Simulation summary

[DFT (PBE)] SnGe2SiS5 (Cm): ⟨d⟩ from the Sn site to its 6 NNs = 2.868 Å
[rev-vdW-DF2] tin rhenium sulfide SnReS4 (P2/m): ⟨d⟩ from the Sn site to its 6 NNs = 2.630 Å
[PBE+D3(BJ)] Sn2S3Se (Pm): ⟨d⟩ from the Sn site to its 6 NNs = 2.616 Å
[DFT (PBE)] magnesium tin oxide Mg3SnO4 (C2/m): ⟨d⟩ from the Sn site to its 6 NNs = 2.492 Å
[DFT (PBEsol)] SnGe3O8 (C2/m): ⟨d⟩ from the Sn site to its 6 NNs = 2.040 Å